Simulation summary

Q: What does r2SCAN+rVV10 on rev-vdW-DF2 geometries give for an ordered monolayer of the thiol C6HF5S (R-SH → RS* + ½ H2, R = pentafluorophenyl) on bare Cu(111) substrate (3.64 molecules per square nanometre, with 2 in the computational cell) (remark: not checked against measurements)?
A: The work function of the uncoated surface is 4.98 eV.

Task: estimate the BEEF-vdW on rev-vdW-DF2 geometries result for an ordered monolayer of the thiol C7H8S (R-SH → RS* + ½ H2, R = benzyl) on bare Au(111) substrate (3.43 molecules per square nanometre, with 1 in the computational cell) (remark: not checked against measurements; without the herringbone reconstruction).
Answer: work function of the uncoated surface 5.35 eV

Task: estimate the optB88-vdW on rev-vdW-DF2 geometries result for an ordered monolayer of the phosphonic acid C12H11O3P (R-PO(OH)2 → RPO3H* + ½ H2, R = biphenyl-4-yl) on bare W(110) substrate (4.72 molecules per square nanometre, with 2 in the computational cell) (remark: not checked against measurements; noisy by about 0.05 eV).
Answer: work function of the uncoated surface 5.06 eV

Task: estimate the optB88-vdW on rev-vdW-DF2 geometries result for an ordered monolayer of the phosphonic acid C8H19O3P (R-PO(OH)2 → RPO3* + H2, R = octyl) on bare Mo(110) substrate (3.58 molecules per square nanometre, with 1 in the computational cell) (remark: not checked against measurements; noisy by about 0.05 eV).
Answer: work function of the uncoated surface 4.85 eV

Task: estimate the optB88-vdW on rev-vdW-DF2 geometries result for an ordered monolayer of the phosphonic acid C4H11O3P (R-PO(OH)2 → RPO3H* + ½ H2, R = butyl) on unfunctionalized TiN(100) (4.48 molecules per square nanometre, with 2 in the computational cell) (remark: not checked against measurements; noisy by about 0.05 eV).
Answer: work function of the uncoated surface 3.18 eV

Task: estimate the optB88-vdW on rev-vdW-DF2 geometries result for an ordered monolayer of the thiol C12H26S (R-SH → RS* + ½ H2, R = dodecyl) on bare Ta(110) substrate (5.21 molecules per square nanometre, with 2 in the computational cell) (remark: not checked against measurements; noisy by about 0.05 eV).
Answer: work function of the uncoated surface 4.99 eV

Q: What does optB88-vdW on rev-vdW-DF2 geometries give for an ordered monolayer of the thiol C11H22S (R-SH → RS* + ½ H2, R = undec-10-enyl) on bare Ru(0001) substrate (5.29 molecules per square nanometre, with 1 in the computational cell) (remark: not checked against measurements; noisy by about 0.05 eV)?
A: The work function of the uncoated surface is 5.31 eV.

Task: estimate the optB88-vdW on rev-vdW-DF2 geometries result for an ordered monolayer of the phosphonic acid C12H27O3P (R-PO(OH)2 → RPO3* + H2, R = dodecyl) on bare Co(0001) substrate (3.17 molecules per square nanometre, with 1 in the computational cell) (remark: not checked against measurements; noisy by about 0.05 eV).
Answer: work function of the uncoated surface 5.24 eV

Task: estimate the rev-vdW-DF2 result for an ordered monolayer of the carboxylic acid C19H38O2 (R-COOH → RCOO* + ½ H2, R = octadecyl) on bare Ir(111) substrate (4.49 molecules per square nanometre, with 2 in the computational cell) (remark: not checked against measurements).
Answer: work function of the uncoated surface 5.79 eV

Q: What does rev-vdW-DF2 give for an ordered monolayer of the thiol C6H5F9S (R-SH → RS* + ½ H2, R = 1H,1H,2H,2H-perfluorohexyl) on bare Ag(111) substrate (3.47 molecules per square nanometre, with 1 in the computational cell) (remark: not checked against measurements)?
A: The work function of the uncoated surface is 4.76 eV.